transition-state theory on r2SCAN+rVV10 run on α-cristobalite SiO2(101) with 4.9 ≡Si-OH per nm² (one OH per surface Si bearing it), etch step (*O)3Si(OH) + HF(g) → (*O)2SiF(OH) + *OH (HF breaking the Si-O back bond, with a neighbouring group of the surface as the proton's relay), 1.63 nm² cell (remark: this method missed its lab check on barriers; a lower path may exist) finished: log10 of the rate of crossing the barrier in s⁻¹ (from the gas at 1 Torr, per free site, 250 °C) = -11.1, log10 of the rate of crossing the barrier in s⁻¹ (from the gas at 1 Torr, per free site, 600 °C) = -6.0, log10 of the rate constant of crossing the barrier in s⁻¹ (from the adsorbed state, 25 °C) = -21.8, log10 of the rate constant of crossing the barrier in s⁻¹ (from the adsorbed state, 250 °C) = -7.3, log10 of the rate constant of crossing the barrier in s⁻¹ (from the adsorbed state, 600 °C) = 0.4
transition-state theory on r2SCAN+rVV10 run on H-terminated Si(001)-(2×1), reaction AsH3(g) + H* → AsH2* + H2(g) (exchange with a surface group; the two bonds swap partners) at a surface Ge atom next to Si, 2.36 nm² cell (remark: not checked against measurements) finished: log10 of the rate of crossing the barrier in s⁻¹ (from the gas at 1 Torr, per free site, 400 °C) = -9.8, log10 of the rate of crossing the barrier in s⁻¹ (from the gas at 1 Torr, per free site, 600 °C) = -6.7, log10 of the rate of crossing the barrier in s⁻¹ (from the gas at 1 Torr, per free site, 800 °C) = -4.8, log10 of the rate of crossing the barrier in s⁻¹ (from the gas at 1 Torr, per free site, 1000 °C) = -3.4
transition-state theory on RPBE//r2SCAN+rVV10 run on clean Si(001)-2×1 with a single P atom immediately beneath the site, reaction SiH4(g) → SiH3* + H* (dissociative adsorption) at the two atoms of one dimer (bare Si and bare Si), 2.36 nm² cell (remark: r2SCAN+rVV10 missed its lab check on barriers) finished: log10 of the rate of crossing the barrier in s⁻¹ (from the gas at 1 Torr, per free site, 400 °C) = -0.7, log10 of the rate of crossing the barrier in s⁻¹ (from the gas at 1 Torr, per free site, 600 °C) = 0.1, log10 of the rate of crossing the barrier in s⁻¹ (from the gas at 1 Torr, per free site, 800 °C) = 0.7, log10 of the rate of crossing the barrier in s⁻¹ (from the gas at 1 Torr, per free site, 1000 °C) = 1.1
transition-state theory on RPBE//r2SCAN+rVV10 run on otherwise Cl-covered Si(001)-2×1, reaction PCl3(g) → PCl2* + Cl* (dissociative adsorption) at the two atoms of one dimer (bare Si and bare Si), 2.36 nm² cell (remark: r2SCAN+rVV10 missed its lab check on barriers) finished: log10 of the rate of crossing the barrier in s⁻¹ (from the gas at 1 Torr, per free site, 600 °C) = 0.2, log10 of the rate of crossing the barrier in s⁻¹ (from the gas at 1 Torr, per free site, 800 °C) = 0.4, log10 of the rate of crossing the barrier in s⁻¹ (from the gas at 1 Torr, per free site, 1000 °C) = 0.6
transition-state theory on rev-vdW-DF2//r2SCAN+rVV10 run on Ge(111) with a monolayer of F (one on each outermost Ge atom), etch step (*Ge)3GeF + HF(g) → (*Ge)2GeF2 + *GeH (HF breaking the Ge-Ge back bond), 1.25 nm² cell (remark: r2SCAN+rVV10 missed its lab check on barriers; a structure isn't fully relaxed) finished: log10 of the rate of crossing the barrier in s⁻¹ (from the gas at 1 Torr, per free site, 25 °C) = -21.9, log10 of the rate of crossing the barrier in s⁻¹ (from the gas at 1 Torr, per free site, 250 °C) = -11.4, log10 of the rate of crossing the barrier in s⁻¹ (from the gas at 1 Torr, per free site, 600 °C) = -5.7
transition-state theory on rev-vdW-DF2//r2SCAN+rVV10 run on 4H-SiC(0001):H, reaction NH3(g) + H* → NH2* + H2(g) (exchange with a surface group; the two bonds swap partners) at a surface Si atom, 0.98 nm² cell (remark: not checked against measurements) finished: log10 of the rate of crossing the barrier in s⁻¹ (from the gas at 1 Torr, per free site, 1100 °C) = -2.7, log10 of the rate of crossing the barrier in s⁻¹ (from the gas at 1 Torr, per free site, 1350 °C) = -1.9, log10 of the rate of crossing the barrier in s⁻¹ (from the gas at 1 Torr, per free site, 1600 °C) = -1.2
transition-state theory on HSE06-D3(BJ)//r2SCAN+rVV10 run on H-covered Ge(001)-2×1, reaction PH3(g) + H* → PH2* + H2(g) (exchange with a surface group; the two bonds swap partners) at a surface Sn atom next to Ge, 2.56 nm² cell (remark: not checked against measurements) finished: log10 of the rate of crossing the barrier in s⁻¹ (from the gas at 1 Torr, per free site, 300 °C) = -10.1, log10 of the rate of crossing the barrier in s⁻¹ (from the gas at 1 Torr, per free site, 400 °C) = -8.1, log10 of the rate of crossing the barrier in s⁻¹ (from the gas at 1 Torr, per free site, 500 °C) = -6.6, log10 of the rate constant of crossing the barrier in s⁻¹ (from the adsorbed state, 300 °C) = -3.1, log10 of the rate constant of crossing the barrier in s⁻¹ (from the adsorbed state, 400 °C) = -0.9, log10 of the rate constant of crossing the barrier in s⁻¹ (from the adsorbed state, 500 °C) = 0.7
transition-state theory on HSE06-D3(BJ)//r2SCAN+rVV10 with a ωB97M-V cluster correction run on β-Si3N4(0001) with 6.0 × 10¹⁴ NH2/cm² and 6.0 × 10¹⁴ NH/cm², etch step (*N)2(*NH)SiBr + HF(g) → (*N)2(*NH)SiF + HBr(g) (HF replacing Br), 1.50 nm² cell (remark: r2SCAN+rVV10 missed its lab check on barriers) finished: log10 of the rate of crossing the barrier in s⁻¹ (from the gas at 1 Torr, per free site, 250 °C) = -5.9, log10 of the rate of crossing the barrier in s⁻¹ (from the gas at 1 Torr, per free site, 600 °C) = -2.1, log10 of the rate constant of crossing the barrier in s⁻¹ (from the adsorbed state, 25 °C) = -14.0, log10 of the rate constant of crossing the barrier in s⁻¹ (from the adsorbed state, 250 °C) = -2.2, log10 of the rate constant of crossing the barrier in s⁻¹ (from the adsorbed state, 600 °C) = 4.2
transition-state theory on rev-vdW-DF2//r2SCAN+rVV10 run on non-crystalline HfO2 with 6.7 F atoms per square nanometre, ligand transfer F* + AlCl(CH3)2 → CH3* + AlFCl(CH3), which hands CH3 to a top Hf atom (originally bonded to 5 F and 1 O), 1.19 nm² cell (remark: r2SCAN+rVV10 missed its lab check on barriers; one patch of a glass that a learned potential made; the barrier may be largely the molecule's release from another site; the products lie above the transition state; the surface is metastable, as it has a lower form) finished: log10 of the rate of crossing the barrier in s⁻¹ (from the gas at 1 Torr, per free site, 350 °C) = 3.2, log10 of the rate constant of crossing the barrier in s⁻¹ (from the adsorbed state, 150 °C) = 0.9, log10 of the rate constant of crossing the barrier in s⁻¹ (from the adsorbed state, 250 °C) = 3.1, log10 of the rate constant of crossing the barrier in s⁻¹ (from the adsorbed state, 350 °C) = 4.5
transition-state theory on rev-vdW-DF2//r2SCAN+rVV10 run on clean w-ZnO(10-10), ligand transfer O* + CF4 → O-CF3* + F*, which hands F to a top Zn atom (originally bonded to 3 O), 1.34 nm² cell (remark: not checked against measurements) finished: log10 of the rate of crossing the barrier in s⁻¹ (from the gas at 1 Torr, per free site, 150 °C) = -19.9, log10 of the rate of crossing the barrier in s⁻¹ (from the gas at 1 Torr, per free site, 250 °C) = -15.7, log10 of the rate of crossing the barrier in s⁻¹ (from the gas at 1 Torr, per free site, 350 °C) = -12.7, log10 of the rate constant of crossing the barrier in s⁻¹ (from the adsorbed state, 150 °C) = -11.8, log10 of the rate constant of crossing the barrier in s⁻¹ (from the adsorbed state, 250 °C) = -7.3, log10 of the rate constant of crossing the barrier in s⁻¹ (from the adsorbed state, 350 °C) = -4.2
transition-state theory on HSE06-D3(BJ)//r2SCAN+rVV10 run on fluorinated alpha-Al2O3(0001), 15.3 F/nm², ligand transfer F* + BCl3 → Cl* + BFCl2, which hands Cl to a top Al atom (originally bonded to 3 O and 3 F; already with 2 Cl in place of as many F), 1.37 nm² cell (remark: r2SCAN+rVV10 missed its lab check on barriers; a lower path may exist; a surface atom is also pulled from its site) finished: log10 of the rate of crossing the barrier in s⁻¹ (from the gas at 1 Torr, per free site, 150 °C) = -16.8, log10 of the rate of crossing the barrier in s⁻¹ (from the gas at 1 Torr, per free site, 250 °C) = -12.7, log10 of the rate of crossing the barrier in s⁻¹ (from the gas at 1 Torr, per free site, 350 °C) = -9.9, log10 of the rate constant of crossing the barrier in s⁻¹ (from the adsorbed state, 150 °C) = -10.6, log10 of the rate constant of crossing the barrier in s⁻¹ (from the adsorbed state, 250 °C) = -5.7, log10 of the rate constant of crossing the barrier in s⁻¹ (from the adsorbed state, 350 °C) = -2.5
transition-state theory on RPBE//r2SCAN+rVV10 run on clean copper (111) surface, reaction aniline → NHPh* + H* (dissociative adsorption), 0.88 nm² cell (remark: r2SCAN+rVV10 missed its lab check on barriers) finished: log10 of the rate of crossing the barrier in s⁻¹ (from the gas at 1 Torr, per free site, 100 °C) = -28.5, log10 of the rate of crossing the barrier in s⁻¹ (from the gas at 1 Torr, per free site, 200 °C) = -22.4, log10 of the rate of crossing the barrier in s⁻¹ (from the gas at 1 Torr, per free site, 300 °C) = -18.4, log10 of the rate of crossing the barrier in s⁻¹ (from the gas at 1 Torr, per free site, 400 °C) = -15.6
transition-state theory on r2SCAN+rVV10 run on unpassivated clean InP(110) surface, reaction Zn(CH3)2(g) → ZnCH3* + CH3* (dissociative adsorption; ZnCH3 goes to the P atom and CH3 to the In atom) at two bonded surface atoms (bare In and bare P), 1.47 nm² cell (remark: this method missed its lab check on barriers) finished: log10 of the rate of crossing the barrier in s⁻¹ (from the gas at 1 Torr, per free site, 700 °C) = 4.4, log10 of the rate constant of crossing the barrier in s⁻¹ (from the adsorbed state, 400 °C) = 9.6, log10 of the rate constant of crossing the barrier in s⁻¹ (from the adsorbed state, 550 °C) = 10.2, log10 of the rate constant of crossing the barrier in s⁻¹ (from the adsorbed state, 700 °C) = 10.6
transition-state theory on HSE06-D3(BJ)//r2SCAN+rVV10 run on bare In0.5Ga0.5As(110), etch step HF(g) → F (on 1 In) + H (on 1 As) (HF splitting its H-F bond, starting over In and As), 1.46 nm² cell (remark: not checked against measurements; the alloy is an ordered stand-in) finished: log10 of the rate of crossing the barrier in s⁻¹ (from the gas at 1 Torr, per free site, 250 °C) = 4.6, log10 of the rate of crossing the barrier in s⁻¹ (from the gas at 1 Torr, per free site, 600 °C) = 4.0, log10 of the rate constant of crossing the barrier in s⁻¹ (from the adsorbed state, 25 °C) = 6.5, log10 of the rate constant of crossing the barrier in s⁻¹ (from the adsorbed state, 250 °C) = 9.0, log10 of the rate constant of crossing the barrier in s⁻¹ (from the adsorbed state, 600 °C) = 10.4
transition-state theory on HSE06-D3(BJ)//r2SCAN+rVV10 run on H-passivated Si0.75Ge0.25(001)-(2×1) strained to the Si lattice constant (−1.0%), reaction Si3H8(g) + H* → SiH3* + Si2H6(g) (exchange with a surface group; the molecule's Si atom gives one of its own H atoms to the leaving group, and takes the surface's) at a surface Si atom, 2.36 nm² cell (remark: not checked against measurements; one random arrangement of the alloy) finished: log10 of the rate of crossing the barrier in s⁻¹ (from the gas at 1 Torr, per free site, 400 °C) = -8.6, log10 of the rate of crossing the barrier in s⁻¹ (from the gas at 1 Torr, per free site, 600 °C) = -6.2, log10 of the rate of crossing the barrier in s⁻¹ (from the gas at 1 Torr, per free site, 800 °C) = -4.7, log10 of the rate of crossing the barrier in s⁻¹ (from the gas at 1 Torr, per free site, 1000 °C) = -3.6, log10 of the rate constant of crossing the barrier in s⁻¹ (from the adsorbed state, 400 °C) = -1.4, log10 of the rate constant of crossing the barrier in s⁻¹ (from the adsorbed state, 600 °C) = 1.9
transition-state theory on r2SCAN+rVV10 run on unpassivated clean GaAs(110) surface, reaction Zn(CH3)2(g) → ZnCH3* + CH3* (dissociative adsorption; ZnCH3 goes to the As atom and CH3 to the Ga atom) at two bonded surface atoms (bare Ga and bare As), 1.35 nm² cell (remark: this method missed its lab check on barriers; a barrierless path may exist; a lower path may exist) finished: log10 of the rate of crossing the barrier in s⁻¹ (from the gas at 1 Torr, per free site, 700 °C) = 4.3